First-principles data

MS-PBEl predicts that Y<sub>4</sub>AuCu<sub>2</sub>Zn(10-10) surface (space group R-3m, rhombohedral) (7.1 Å film) has a calculated band gap of 0.00 eV.
HSE06 hybrid DFT gives CsRbPb<sub>2</sub>Bi<sub>2</sub>(010) surface (space group Imm2, orthorhombic) (10.5 Å film) an EA of 2.82 eV.
HSE12s gives Lu<sub>4</sub>Hf<sub>3</sub>O<sub>12</sub>(110) surface (space group P-1, triclinic) (7.8 Å film) (remark: doubtful: it includes the strain energy of another functional's geometry) an E<sub>surf</sub> of 1.32 J m⁻².
r2SCAN meta-GGA predicts that substitutional As on the Si site (site 6 of 11) in SnSi<sub>11</sub> (space group Pm, monoclinic) (1 in 22) has a substitution energy E<sub>sub</sub> of 0.35 eV.